C4HfSiTi2 in P3m1, no. 156, biaxially strained by -0.8% in the (0001) plane by r2SCAN+D3(BJ)-ATM → volume per atom 12.8 Å³/atom
Rb2K2HgP2 in R-3m by r²SCAN → volume per atom 38.1 Å³/atom